Relaxed structures from a DFT study of one impact of a neutral 15 eV Ar atom on GaN(0001), with three Cl for every four top Ga atoms; incident along the normal, aimed at a point 0.1 Å from the highest atom, on a line that passes 0.13 Å from Cl 2.1 Å above the top and 0.40 Å from Ga at the top

They can include metastable forms, forms that only their symmetry keeps from distorting, and reference structures, such as a clean host or a free molecule. Many lattices were held, and may come from another functional. Learned potentials proposed many of the starting structures, and made any amorphous part.

A slab after an impact (9 Cl, 72 Ga, 9 H and 72 N atoms), relaxed in r2SCAN with the first 33 atoms held:
162
Lattice="-5.5028 9.5311 0 -11.0056 0 0 0 0 30.7" pbc="T T F"
H -9.177 0.01 2
H -11.912 1.589 2
H -9.177 3.168 2
H -3.674 3.187 2
H -6.409 4.766 2
H -3.674 6.345 2
H -9.177 6.364 2
H -11.912 7.943 2
H -9.177 9.522 2
N -3.667 0.003 3.02
N -6.42 1.589 2.954
N -0.921 1.589 3.02
N -9.17 3.18 3.02
N -3.667 3.174 3.02
N -11.923 4.766 2.954
N -6.423 4.766 3.02
N -14.672 6.357 3.02
N -9.17 6.351 3.02
N -11.926 7.943 3.02
N -6.42 7.943 2.954
N -14.672 9.528 3.02
Ga -7.298 0.068 3.603
Ga -10.088 1.589 3.639
Ga -4.665 1.589 3.603
Ga -7.298 3.109 3.603
Ga -12.8 3.245 3.603
Ga -10.167 4.766 3.603
Ga -4.586 4.766 3.639
Ga -12.8 6.286 3.603
Ga -7.298 6.422 3.603
Ga -10.088 7.943 3.639
Ga -4.665 7.943 3.603
Ga -7.298 9.463 3.603
N -1.839 0.005 5.566
N -10.089 1.587 5.566
N -4.578 1.587 5.566
N -7.341 3.183 5.566
N -1.839 3.168 5.566
N -10.081 4.765 5.566
N -4.586 4.764 5.565
N -7.341 6.346 5.566
N -12.845 6.36 5.565
N -15.583 7.941 5.566
N -10.09 7.941 5.565
N -12.844 9.522 5.565
Ga -3.666 0.005 6.225
Ga -6.421 1.587 6.199
Ga -0.927 1.587 6.225
Ga -9.167 3.184 6.225
Ga -3.665 3.168 6.227
Ga -11.923 4.765 6.199
Ga -6.428 4.765 6.227
Ga -9.167 6.346 6.226
Ga -14.67 6.359 6.228
Ga -11.932 7.94 6.227
Ga -6.42 7.941 6.199
Ga -14.669 9.521 6.225
N -6.419 1.587 8.166
N -0.917 1.587 8.178
N -9.171 3.178 8.177
N -3.669 3.177 8.179
N -11.923 4.766 8.165
N -6.418 4.766 8.179
N -9.171 6.356 8.178
N -3.668 6.352 8.179
N -11.922 7.94 8.178
N -6.419 7.942 8.166
N -14.672 9.53 8.178
N -9.174 9.528 8.177
Ga -7.332 0 8.825
Ga -10.087 1.588 8.819
Ga -4.588 1.587 8.825
Ga -12.838 3.18 8.822
Ga -7.334 3.174 8.822
Ga -10.092 4.768 8.823
Ga -4.585 4.765 8.83
Ga -12.839 6.351 8.829
Ga -7.336 6.356 8.826
Ga -10.09 7.941 8.831
Ga -4.588 7.941 8.824
Ga -7.338 9.526 8.822
N -10.085 1.585 10.768
N -4.586 1.588 10.779
N -12.838 3.177 10.775
N -7.333 3.174 10.776
N -10.091 4.775 10.778
N -4.585 4.765 10.79
N -7.336 6.35 10.782
N -12.841 6.351 10.786
N -10.091 7.938 10.789
N -4.583 7.938 10.778
N -12.827 9.524 10.782
N -7.344 9.52 10.777
Ga -6.418 1.587 11.432
Ga -0.919 1.581 11.4
Ga -9.173 3.182 11.403
Ga -3.665 3.173 11.428
Ga -11.924 4.765 11.435
Ga -6.422 4.763 11.437
Ga -14.671 6.354 11.442
Ga -9.165 6.357 11.445
Ga -6.416 7.936 11.428
Ga -14.665 9.527 11.409
Ga -9.18 9.53 11.432
Ga -11.921 7.932 11.451
N -0.92 1.554 13.347
N -9.14 0 13.361
N -3.692 0.002 13.384
N -6.415 1.593 13.384
N -9.187 3.187 13.351
N -3.652 3.17 13.382
N -11.926 4.755 13.387
N -6.423 4.753 13.392
N -14.671 6.358 13.396
N -9.146 6.361 13.398
N -11.916 7.913 13.407
N -6.404 7.929 13.379
Ga -10.087 1.583 13.965
Ga -12.816 3.142 14.016
Ga -7.365 3.167 14.02
Ga -10.089 4.779 14.027
Ga -4.58 4.758 14.018
Ga -15.576 7.961 14.032
Ga -12.811 9.524 14.036
Ga -7.354 9.503 14.005
Ga -4.588 1.599 14.056
Ga -12.843 6.328 14.071
Ga -7.313 6.352 14.064
Ga -10.082 7.936 14.061
N -10.081 1.568 15.914
N -7.382 9.448 15.939
N -4.598 1.639 16.027
N -12.772 3.068 15.97
N -7.436 3.169 15.973
N -4.565 4.746 15.951
N -10.095 4.83 15.964
N -7.241 6.344 16.046
N -10.073 7.923 16.021
N -15.513 8.009 15.986
N -12.731 9.511 15.98
N -12.857 6.269 16.051
Ga -3.69 0.006 16.647
Ga -9.07 0.063 16.594
Ga -0.884 1.449 16.574
Ga -9.274 3.185 16.588
Ga -3.603 3.198 16.625
Ga -6.38 4.69 16.613
Ga -3.701 6.345 16.636
Ga -6.449 1.648 16.703
Ga -11.913 4.662 16.703
Ga -9.11 6.363 16.666
Ga -11.901 7.879 16.675
Ga -6.322 7.958 16.712
Cl -0.564 0.162 18.502
Cl -8.301 0.946 18.548
Cl -6.044 3.354 18.52
Cl -10.557 3.477 18.509
Cl -2.762 4.076 18.561
Cl -4.959 6.593 18.551
Cl -3.943 0.338 18.791
Cl -8.693 6.329 18.807
Cl -12.107 7.487 18.812

A slab (9 Cl, 72 Ga, 9 H and 72 N atoms), relaxed in PBEsol with the first 33 atoms held:
162
Lattice="-5.5028 9.5311 0 -11.0056 0 0 0 0 30.7" pbc="T T F"
H -9.177 0.01 2
H -11.912 1.589 2
H -9.177 3.168 2
H -3.674 3.187 2
H -6.409 4.766 2
H -3.674 6.345 2
H -9.177 6.364 2
H -11.912 7.943 2
H -9.177 9.522 2
N -3.667 0.003 3.02
N -6.42 1.589 2.954
N -0.921 1.589 3.02
N -9.17 3.18 3.02
N -3.667 3.174 3.02
N -11.923 4.766 2.954
N -6.423 4.766 3.02
N -14.672 6.357 3.02
N -9.17 6.351 3.02
N -11.926 7.943 3.02
N -6.42 7.943 2.954
N -14.672 9.528 3.02
Ga -7.298 0.068 3.603
Ga -10.088 1.589 3.639
Ga -4.665 1.589 3.603
Ga -7.298 3.109 3.603
Ga -12.8 3.245 3.603
Ga -10.167 4.766 3.603
Ga -4.586 4.766 3.639
Ga -12.8 6.286 3.603
Ga -7.298 6.422 3.603
Ga -10.088 7.943 3.639
Ga -4.665 7.943 3.603
Ga -7.298 9.463 3.603
N -1.838 0.004 5.559
N -10.089 1.585 5.558
N -4.579 1.587 5.559
N -7.341 3.18 5.559
N -1.838 3.167 5.559
N -10.081 4.761 5.559
N -4.586 4.762 5.558
N -7.339 6.344 5.558
N -12.845 6.356 5.559
N -15.584 7.939 5.559
N -10.089 7.939 5.56
N -12.845 9.521 5.559
Ga -3.665 0.006 6.207
Ga -6.421 1.585 6.19
Ga -0.926 1.586 6.209
Ga -9.167 3.18 6.209
Ga -3.664 3.166 6.208
Ga -11.923 4.761 6.19
Ga -6.429 4.761 6.208
Ga -9.165 6.341 6.207
Ga -14.671 6.358 6.208
Ga -11.934 7.938 6.207
Ga -6.42 7.939 6.19
Ga -14.671 9.52 6.209
N -6.421 1.582 8.147
N -11.922 4.76 8.147
N -6.422 7.938 8.147
N -0.916 1.581 8.156
N -9.175 3.171 8.156
N -3.667 3.175 8.154
N -6.419 4.756 8.154
N -3.674 6.349 8.154
N -9.168 6.35 8.154
N -11.924 7.932 8.154
N -14.674 9.528 8.156
N -9.176 9.528 8.155
Ga -10.089 1.583 8.803
Ga -4.59 1.59 8.796
Ga -7.339 3.167 8.795
Ga -1.831 3.173 8.795
Ga -10.09 4.763 8.794
Ga -4.587 4.76 8.8
Ga -12.845 6.342 8.796
Ga -7.33 6.348 8.796
Ga -10.089 7.937 8.792
Ga -4.59 7.94 8.795
Ga -12.838 9.525 8.794
Ga -7.34 9.524 8.794
N -4.59 1.601 10.749
N -7.34 3.172 10.745
N -1.834 3.173 10.745
N -10.089 4.762 10.744
N -12.854 6.339 10.748
N -7.323 6.345 10.748
N -10.09 7.939 10.741
N -4.588 7.941 10.745
N -12.842 9.526 10.744
N -7.34 9.528 10.744
N -10.09 1.585 10.757
N -4.587 4.762 10.751
Ga -3.676 0.007 11.371
Ga -6.427 1.585 11.391
Ga -0.924 1.586 11.393
Ga -9.169 3.177 11.393
Ga -3.661 3.185 11.403
Ga -6.416 4.748 11.403
Ga -11.922 4.757 11.391
Ga -9.16 6.35 11.371
Ga -3.685 6.352 11.403
Ga -11.931 7.928 11.371
Ga -6.418 7.943 11.391
Ga -14.675 9.522 11.393
N -3.694 0.019 13.312
N -6.434 1.574 13.342
N -0.927 1.579 13.344
N -9.172 3.182 13.344
N -11.91 4.755 13.342
N -9.14 6.358 13.312
N -11.933 7.906 13.312
N -6.423 7.954 13.342
N -14.667 9.521 13.344
N -3.643 3.195 13.356
N -6.415 4.726 13.356
N -3.704 6.361 13.356
Ga -10.09 7.938 13.911
Ga -1.872 -0.001 13.971
Ga -10.09 1.584 13.958
Ga -4.596 1.619 13.968
Ga -7.35 3.147 14.025
Ga -12.814 3.175 14.026
Ga -10.068 4.791 13.971
Ga -4.587 4.761 14.031
Ga -12.867 6.324 13.967
Ga -7.303 6.34 13.968
Ga -4.603 7.96 14.026
Ga -12.827 9.493 13.971
N -10.09 7.936 15.843
N -1.941 0.018 15.926
N -10.089 1.582 15.889
N -4.617 1.668 15.903
N -10.015 4.839 15.926
N -12.901 6.28 15.902
N -7.249 6.331 15.902
N -12.809 9.421 15.926
N -7.371 3.105 16.004
N -12.767 3.176 16.005
N -4.587 4.759 15.992
N -4.627 7.998 16.006
Ga -3.787 0.027 16.511
Ga -9.084 6.432 16.511
Ga -11.894 7.818 16.511
Ga -9.146 0.041 16.587
Ga -6.442 1.486 16.633
Ga -0.891 1.536 16.587
Ga -9.226 3.17 16.587
Ga -3.63 3.191 16.621
Ga -6.423 4.714 16.621
Ga -11.831 4.79 16.633
Ga -3.707 6.372 16.621
Ga -6.494 8.002 16.634
Cl -5.098 0.282 18.415
Cl -11.467 6.547 18.415
Cl -8.205 7.436 18.416
Cl -0.464 0.249 18.469
Cl -8.245 1.053 18.469
Cl -10.55 3.441 18.47
Cl -3.272 3.118 18.765
Cl -6.663 4.437 18.764
Cl -14.833 6.715 18.766

A slab after an impact (9 Cl, 72 Ga, 9 H and 72 N atoms), relaxed in PBEsol with the first 33 atoms held:
162
Lattice="-5.5028 9.5311 0 -11.0056 0 0 0 0 30.7" pbc="T T F"
H -9.177 0.01 2
H -11.912 1.589 2
H -9.177 3.168 2
H -3.674 3.187 2
H -6.409 4.766 2
H -3.674 6.345 2
H -9.177 6.364 2
H -11.912 7.943 2
H -9.177 9.522 2
N -3.667 0.003 3.02
N -6.42 1.589 2.954
N -0.921 1.589 3.02
N -9.17 3.18 3.02
N -3.667 3.174 3.02
N -11.923 4.766 2.954
N -6.423 4.766 3.02
N -14.672 6.357 3.02
N -9.17 6.351 3.02
N -11.926 7.943 3.02
N -6.42 7.943 2.954
N -14.672 9.528 3.02
Ga -7.298 0.068 3.603
Ga -10.088 1.589 3.639
Ga -4.665 1.589 3.603
Ga -7.298 3.109 3.603
Ga -12.8 3.245 3.603
Ga -10.167 4.766 3.603
Ga -4.586 4.766 3.639
Ga -12.8 6.286 3.603
Ga -7.298 6.422 3.603
Ga -10.088 7.943 3.639
Ga -4.665 7.943 3.603
Ga -7.298 9.463 3.603
N -1.838 0.006 5.562
N -10.088 1.588 5.562
N -4.578 1.587 5.563
N -7.34 3.183 5.563
N -1.837 3.17 5.563
N -10.081 4.765 5.562
N -4.584 4.765 5.561
N -7.34 6.347 5.563
N -12.843 6.36 5.562
N -15.584 7.942 5.563
N -10.088 7.942 5.562
N -12.843 9.523 5.562
Ga -3.663 0.007 6.214
Ga -6.42 1.586 6.196
Ga -0.926 1.587 6.214
Ga -9.167 3.185 6.214
Ga -3.664 3.168 6.213
Ga -11.923 4.765 6.196
Ga -6.427 4.765 6.214
Ga -9.167 6.345 6.213
Ga -14.668 6.362 6.214
Ga -11.931 7.941 6.214
Ga -6.42 7.943 6.197
Ga -14.669 9.522 6.213
N -9.172 0 8.161
N -6.421 1.583 8.154
N -0.916 1.586 8.162
N -9.174 3.178 8.162
N -3.669 3.177 8.16
N -11.925 4.764 8.153
N -6.414 4.764 8.162
N -14.673 6.354 8.161
N -9.171 6.354 8.16
N -11.919 7.938 8.161
N -6.421 7.942 8.155
N -9.17 9.529 8.162
Ga -10.088 1.588 8.805
Ga -4.588 1.587 8.8
Ga -12.838 3.176 8.802
Ga -7.336 3.173 8.796
Ga -10.095 4.769 8.804
Ga -4.579 4.766 8.808
Ga -12.838 6.351 8.806
Ga -7.336 6.354 8.8
Ga -10.087 7.941 8.807
Ga -4.588 7.942 8.802
Ga -12.84 9.524 8.804
Ga -7.335 9.528 8.809
N -4.588 1.586 10.749
N -7.337 3.174 10.745
N -7.335 6.35 10.75
N -10.087 1.59 10.755
N -1.834 3.172 10.752
N -10.1 4.775 10.756
N -4.569 4.768 10.759
N -12.838 6.352 10.758
N -10.084 7.942 10.755
N -4.588 7.944 10.751
N -12.842 9.513 10.756
N -7.336 9.53 10.764
Ga -9.176 -0.001 11.4
Ga -3.673 0 11.403
Ga -11.92 1.591 11.404
Ga -6.426 1.576 11.381
Ga -9.175 3.188 11.382
Ga -3.665 3.169 11.401
Ga -11.936 4.76 11.412
Ga -6.408 4.762 11.379
Ga -14.668 6.367 11.409
Ga -9.167 6.356 11.401
Ga -11.912 7.93 11.411
Ga -6.418 7.936 11.4
N -6.444 1.562 13.324
N -9.178 3.21 13.325
N -6.387 4.751 13.321
N -9.183 0.009 13.352
N -3.675 0.007 13.355
N -11.911 1.591 13.356
N -3.67 3.158 13.352
N -11.955 4.749 13.367
N -14.667 6.389 13.362
N -9.155 6.359 13.353
N -11.894 7.917 13.365
N -6.422 7.929 13.352
Ga -7.335 3.173 13.932
Ga -10.07 1.623 13.985
Ga -4.624 1.583 13.989
Ga -1.851 3.15 14.036
Ga -10.113 4.791 13.983
Ga -4.55 4.774 13.974
Ga -7.313 6.318 13.983
Ga -12.839 6.351 14.035
Ga -10.058 7.941 14.033
Ga -15.604 7.968 14.03
Ga -12.849 9.492 13.98
Ga -7.335 9.528 13.971
N -4.692 1.565 15.944
N -10.052 1.693 15.942
N -7.334 3.172 15.866
N -10.142 4.835 15.921
N -4.501 4.779 15.908
N -7.262 6.268 15.938
N -12.873 9.444 15.917
N -7.334 9.526 15.904
N -1.876 3.112 16.017
N -12.84 6.35 15.995
N -10.014 7.939 16.011
N -15.625 8.006 16.005
Ga -6.537 1.548 16.539
Ga -9.138 3.295 16.535
Ga -6.332 4.677 16.534
Ga -3.641 0.045 16.597
Ga -9.196 0.089 16.646
Ga -0.889 1.539 16.599
Ga -11.959 4.74 16.628
Ga -9.076 6.329 16.646
Ga -14.677 6.395 16.618
Ga -11.884 7.919 16.626
Ga -6.47 7.936 16.595
Ga -3.743 3.114 16.652
Cl -5.417 3.688 18.44
Cl -8.701 4.527 18.443
Cl -10.968 0.515 18.476
Cl -7.792 1.287 18.459
Cl -3.203 1.313 18.483
Cl -7.803 7.648 18.479
Cl -12.084 4.384 18.772
Cl -3.922 6.691 18.76
Cl -11.517 7.964 18.772

A slab (9 Cl, 72 Ga, 9 H and 72 N atoms), relaxed in RPBE with the first 33 atoms held:
162
Lattice="-5.5028 9.5311 0 -11.0056 0 0 0 0 30.7" pbc="T T F"
H -9.177 0.01 2
H -11.912 1.589 2
H -9.177 3.168 2
H -3.674 3.187 2
H -6.409 4.766 2
H -3.674 6.345 2
H -9.177 6.364 2
H -11.912 7.943 2
H -9.177 9.522 2
N -3.667 0.003 3.02
N -6.42 1.589 2.954
N -0.921 1.589 3.02
N -9.17 3.18 3.02
N -3.667 3.174 3.02
N -11.923 4.766 2.954
N -6.423 4.766 3.02
N -14.672 6.357 3.02
N -9.17 6.351 3.02
N -11.926 7.943 3.02
N -6.42 7.943 2.954
N -14.672 9.528 3.02
Ga -7.298 0.068 3.603
Ga -10.088 1.589 3.639
Ga -4.665 1.589 3.603
Ga -7.298 3.109 3.603
Ga -12.8 3.245 3.603
Ga -10.167 4.766 3.603
Ga -4.586 4.766 3.639
Ga -12.8 6.286 3.603
Ga -7.298 6.422 3.603
Ga -10.088 7.943 3.639
Ga -4.665 7.943 3.603
Ga -7.298 9.463 3.603
N -1.84 0.002 5.604
N -10.089 1.585 5.598
N -4.58 1.588 5.603
N -7.342 3.178 5.604
N -1.836 3.167 5.604
N -10.081 4.763 5.603
N -4.586 4.762 5.599
N -7.338 6.343 5.603
N -12.846 6.354 5.603
N -15.586 7.94 5.604
N -10.089 7.939 5.598
N -12.843 9.52 5.603
Ga -3.667 0.006 6.29
Ga -6.421 1.583 6.274
Ga -0.926 1.584 6.292
Ga -9.169 3.18 6.292
Ga -3.663 3.168 6.292
Ga -11.922 4.762 6.274
Ga -6.428 4.759 6.293
Ga -9.164 6.343 6.29
Ga -14.673 6.358 6.293
Ga -11.933 7.935 6.29
Ga -6.421 7.939 6.274
Ga -14.67 9.52 6.292
N -6.421 1.584 8.267
N -0.915 1.584 8.274
N -9.174 3.17 8.275
N -3.669 3.177 8.275
N -11.924 4.761 8.267
N -6.417 4.758 8.275
N -9.168 6.349 8.272
N -3.674 6.347 8.275
N -11.926 7.934 8.273
N -6.421 7.938 8.267
N -14.677 9.529 8.274
N -9.174 9.53 8.273
Ga -10.092 4.76 8.948
Ga -10.09 7.938 8.945
Ga -12.84 9.528 8.948
Ga -7.337 9.525 8.948
Ga -10.09 1.584 8.961
Ga -4.59 1.59 8.952
Ga -7.338 3.17 8.951
Ga -1.833 3.173 8.951
Ga -4.587 4.761 8.963
Ga -12.845 6.343 8.952
Ga -7.331 6.348 8.952
Ga -4.589 7.939 8.951
N -10.09 1.584 10.946
N -4.589 1.601 10.938
N -7.342 3.17 10.936
N -1.832 3.171 10.936
N -10.088 4.763 10.933
N -4.587 4.761 10.947
N -12.855 6.339 10.938
N -7.323 6.343 10.938
N -10.09 7.938 10.924
N -4.587 7.942 10.936
N -12.84 9.525 10.933
N -7.341 9.527 10.933
Ga -3.678 0.005 11.597
Ga -6.425 1.584 11.618
Ga -0.922 1.583 11.622
Ga -9.172 3.176 11.622
Ga -3.659 3.184 11.632
Ga -6.417 4.746 11.632
Ga -11.922 4.758 11.618
Ga -9.16 6.352 11.597
Ga -3.685 6.354 11.632
Ga -11.928 7.926 11.597
Ga -6.419 7.942 11.618
Ga -14.673 9.524 11.622
N -3.695 0.017 13.574
N -6.43 1.579 13.604
N -0.924 1.577 13.61
N -9.176 3.181 13.611
N -3.642 3.198 13.622
N -6.413 4.724 13.623
N -11.915 4.756 13.604
N -9.141 6.36 13.575
N -3.706 6.361 13.622
N -11.931 7.906 13.574
N -6.421 7.948 13.604
N -14.667 9.525 13.611
Ga -10.09 7.938 14.226
Ga -10.09 1.584 14.277
Ga -4.592 1.621 14.268
Ga -7.353 3.148 14.321
Ga -12.813 3.173 14.321
Ga -10.073 4.793 14.265
Ga -4.587 4.761 14.336
Ga -12.871 6.327 14.268
Ga -7.304 6.335 14.268
Ga -4.601 7.963 14.322
Ga -12.822 9.496 14.265
Ga -7.374 9.525 14.264
N -10.09 1.583 16.245
N -4.605 1.672 16.235
N -12.909 6.288 16.235
N -7.251 6.32 16.236
N -10.09 7.937 16.194
N -1.938 0.004 16.25
N -7.377 3.104 16.345
N -12.762 3.172 16.344
N -10.031 4.845 16.25
N -4.587 4.76 16.334
N -4.626 8.005 16.345
N -12.797 9.433 16.25
Ga -3.78 0.031 16.888
Ga -9.086 6.426 16.889
Ga -11.9 7.824 16.888
Ga -9.131 0.04 16.963
Ga -6.428 1.495 16.983
Ga -0.9 1.525 16.963
Ga -9.232 3.185 16.963
Ga -3.621 3.197 17.007
Ga -6.423 4.706 17.008
Ga -11.844 4.798 16.984
Ga -3.716 6.377 17.007
Ga -6.493 7.988 16.984
Cl -4.983 0.344 18.86
Cl -0.62 0.345 18.926
Cl -8.255 0.866 18.929
Cl -10.39 3.528 18.927
Cl -11.572 6.625 18.861
Cl -8.216 7.307 18.863
Cl -3.188 3.212 19.174
Cl -6.625 4.323 19.176
Cl -3.948 6.739 19.175

A slab after an impact (9 Cl, 72 Ga, 9 H and 72 N atoms), relaxed in RPBE with the first 33 atoms held:
162
Lattice="-5.5028 9.5311 0 -11.0056 0 0 0 0 30.7" pbc="T T F"
H -9.177 0.01 2
H -11.912 1.589 2
H -9.177 3.168 2
H -3.674 3.187 2
H -6.409 4.766 2
H -3.674 6.345 2
H -9.177 6.364 2
H -11.912 7.943 2
H -9.177 9.522 2
N -3.667 0.003 3.02
N -6.42 1.589 2.954
N -0.921 1.589 3.02
N -9.17 3.18 3.02
N -3.667 3.174 3.02
N -11.923 4.766 2.954
N -6.423 4.766 3.02
N -14.672 6.357 3.02
N -9.17 6.351 3.02
N -11.926 7.943 3.02
N -6.42 7.943 2.954
N -14.672 9.528 3.02
Ga -7.298 0.068 3.603
Ga -10.088 1.589 3.639
Ga -4.665 1.589 3.603
Ga -7.298 3.109 3.603
Ga -12.8 3.245 3.603
Ga -10.167 4.766 3.603
Ga -4.586 4.766 3.639
Ga -12.8 6.286 3.603
Ga -7.298 6.422 3.603
Ga -10.088 7.943 3.639
Ga -4.665 7.943 3.603
Ga -7.298 9.463 3.603
N -1.838 0.005 5.603
N -10.088 1.589 5.598
N -4.578 1.59 5.603
N -7.341 3.183 5.602
N -1.838 3.172 5.603
N -10.081 4.766 5.603
N -4.585 4.766 5.597
N -7.34 6.349 5.602
N -12.843 6.36 5.603
N -15.584 7.943 5.602
N -10.089 7.943 5.598
N -12.843 9.525 5.603
Ga -3.665 0.008 6.291
Ga -6.419 1.589 6.274
Ga -0.926 1.589 6.29
Ga -9.168 3.185 6.291
Ga -3.664 3.171 6.292
Ga -11.922 4.766 6.274
Ga -6.428 4.766 6.29
Ga -9.167 6.347 6.292
Ga -14.67 6.362 6.291
Ga -11.932 7.942 6.29
Ga -6.419 7.943 6.274
Ga -14.67 9.524 6.292
N -9.172 0.004 8.276
N -3.67 0.001 8.273
N -6.418 1.588 8.267
N -0.916 1.587 8.273
N -9.173 3.178 8.274
N -3.668 3.181 8.277
N -11.921 4.766 8.267
N -6.419 4.764 8.273
N -9.171 6.357 8.276
N -3.671 6.354 8.274
N -11.923 7.941 8.274
N -6.418 7.943 8.268
Ga -7.337 3.174 8.95
Ga -7.337 9.529 8.95
Ga -7.334 0.002 8.951
Ga -10.091 1.591 8.958
Ga -4.587 1.592 8.955
Ga -12.836 3.179 8.953
Ga -10.09 4.768 8.955
Ga -4.588 4.768 8.958
Ga -12.841 6.35 8.952
Ga -7.333 6.355 8.952
Ga -10.09 7.945 8.955
Ga -4.586 7.945 8.955
N -10.094 1.595 10.941
N -4.582 1.598 10.942
N -12.833 3.176 10.939
N -7.34 3.173 10.936
N -10.085 4.773 10.943
N -4.591 4.771 10.943
N -12.846 6.347 10.938
N -7.329 6.352 10.938
N -10.093 7.946 10.938
N -15.588 7.95 10.943
N -12.834 9.528 10.936
N -7.341 9.526 10.935
Ga -9.165 0.013 11.615
Ga -3.671 0.003 11.617
Ga -6.419 1.588 11.618
Ga -0.924 1.58 11.624
Ga -9.171 3.18 11.622
Ga -3.66 3.191 11.618
Ga -11.921 4.765 11.624
Ga -6.425 4.755 11.625
Ga -9.162 6.366 11.614
Ga -3.672 6.357 11.626
Ga -11.929 7.932 11.618
Ga -6.418 7.944 11.621
N -9.152 0.034 13.596
N -3.681 0.005 13.602
N -6.412 1.581 13.604
N -0.935 1.562 13.613
N -9.176 3.185 13.608
N -3.649 3.212 13.598
N -6.433 4.734 13.615
N -11.913 4.761 13.613
N -9.147 6.386 13.595
N -3.682 6.363 13.616
N -11.942 7.91 13.605
N -6.412 7.941 13.606
Ga -10.108 1.603 14.285
Ga -4.568 1.625 14.255
Ga -7.351 3.144 14.308
Ga -12.822 3.165 14.297
Ga -10.065 4.802 14.26
Ga -4.605 4.774 14.299
Ga -12.86 6.322 14.309
Ga -7.312 6.344 14.288
Ga -15.576 7.984 14.263
Ga -10.11 7.951 14.279
Ga -12.819 9.515 14.283
Ga -7.36 9.503 14.306
N -4.544 1.673 16.214
N -10.029 4.855 16.226
N -15.552 8.043 16.232
N -10.138 1.621 16.269
N -12.794 3.141 16.287
N -7.382 3.095 16.328
N -4.634 4.787 16.293
N -12.892 6.27 16.33
N -7.278 6.323 16.273
N -10.143 7.958 16.262
N -12.792 9.487 16.268
N -7.398 9.455 16.323
Ga -3.757 0.024 16.949
Ga -9.121 0.09 16.933
Ga -9.114 6.44 16.928
Ga -6.364 1.526 16.956
Ga -0.948 1.52 17.007
Ga -9.241 3.205 16.965
Ga -3.627 3.244 16.957
Ga -11.855 4.713 16.957
Ga -6.456 4.699 17.014
Ga -3.751 6.391 16.957
Ga -11.958 7.872 17.008
Ga -6.372 7.902 16.98
Cl -5.076 0.681 18.878
Cl -10.643 3.911 18.886
Cl -4.997 7.008 18.904
Cl -8.616 0.891 18.978
Cl -8.633 7.243 18.983
Cl -1.105 0.863 19.13
Cl -3.27 3.797 19.082
Cl -12.244 7.306 19.142
Cl -6.847 4.2 19.152
